First-principles data

amorphous Sn₀.₄Zn₀.₃₇Mg₀.₂₃O₁.₄ | r2SCAN with HSE06's shift (remark: a learned potential made the glass) | refractive index at 633 nm: 2.000
amorphous Sn₀.₅₇In₀.₂₂Zn₀.₁₁Ga₀.₁O₁.₇₃ | r2SCAN with HSE06's shift (remark: a learned potential made the glass) | refractive index at 633 nm: 2.082
amorphous Zn₀.₃₆Mg₀.₂₇Sn₀.₂₂In₀.₁₅O₁.₂₉ | r2SCAN with HSE06's shift (remark: a learned potential made the glass) | refractive index at 633 nm: 1.992
amorphous Zn₀.₃₅Sn₀.₃In₀.₂Si₀.₁₅O₁.₅₅ | r2SCAN with HSE06's shift (remark: a learned potential made the glass) | refractive index at 633 nm: 1.962